SevenNet-l3i5 (machine-learned potential) predicts that praseodymium oxysulfide in P-3m1, #164 (+0.5% biaxial strain in the (11-20) plane) has an energy relative to the unstrained cell of 0.503 meV/atom and a mean in-plane stress, positive in tension of 0.829 GPa.
r²SCAN+SOC predicts that AuIn intermetallic in Pnma, #62 (+3.6% uniaxial strain along [100]) has a volume of 21.1 Å³/atom.
rev-vdW-DF2 gives Ta5S8 in C2/m (at 4.5 GPa) a volume of 17.0 Å³/atom.
MVS gives the copper niobium selenide CuNb2Se6 in C2/m, #12 a density of states within about 0.2 eV of the Fermi level of 0.418 states/eV per atom.